Simulation summary

DFT-PBE gives GeNiPtSi [#31] a density of states within about 0.2 eV of the Fermi level of 0.306 states/eV per atom.

DFT-PBE gives AlGaPSb [#160] a density of states within about 0.2 eV of the Fermi level of 0.039 states/eV per atom.

DFT (LDA) gives CNbW [#156] a calculated band gap of 0.00 eV.

WC predicts that a (010) surface slab of lanthanum orthoborate (LaBO3) (approximately 8 Å thick, with S on the outermost O sites) has an ionization energy of 5.06 eV.